Computed values

HSE06 + SOC gives free holes in BaTa2O3(PO4)2 [R-3m] a Seebeck coefficient at 900 K (doping 1e+18 per cm³) of 822 μV/K, a Seebeck coefficient at 900 K (doping 1e+19 per cm³) of 624 μV/K, a Seebeck coefficient at 900 K (doping 1e+20 per cm³) of 426 μV/K and a Seebeck coefficient at 900 K (doping 1e+21 per cm³) of 226 μV/K. r²SCAN + SOC gives CB electrons in tantalum(IV) chloride [C2/m] (remark: The undoped crystal's own electrons and holes change the coefficient by 10 μV/K or more up to 10¹⁸ per cm³ at 900 K, and the second set's often at heavier doping and lower temperature too. Those values hang on the gap, and on giving electrons and holes the same relaxation time. r2SCAN usually makes a gap too narrow. HSE06 gives these bands a gap of 2.09 eV) a Seebeck coefficient at 900 K (doping 1e+18 per cm³) of -729 μV/K, a Seebeck coefficient at 900 K (doping 1e+19 per cm³) of -542 μV/K, a Seebeck coefficient at 900 K (doping 1e+20 per cm³) of -344 μV/K and a Seebeck coefficient at 900 K (doping 1e+21 per cm³) of -145 μV/K. HSE06 + SOC gives free holes in antimony telluride iodide [C2/m] a Seebeck coefficient at 900 K (doping 1e+18 per cm³) of 592 μV/K, a Seebeck coefficient at 900 K (doping 1e+19 per cm³) of 502 μV/K, a Seebeck coefficient at 900 K (doping 1e+20 per cm³) of 309 μV/K and a Seebeck coefficient at 900 K (doping 1e+21 per cm³) of 144 μV/K. r²SCAN + SOC gives holes in La2Ta2O7F2 [C2/m] a Seebeck coefficient at 900 K (doping 1e+18 per cm³) of 773 μV/K, a Seebeck coefficient at 900 K (doping 1e+19 per cm³) of 575 μV/K, a Seebeck coefficient at 900 K (doping 1e+20 per cm³) of 376 μV/K and a Seebeck coefficient at 900 K (doping 1e+21 per cm³) of 180 μV/K.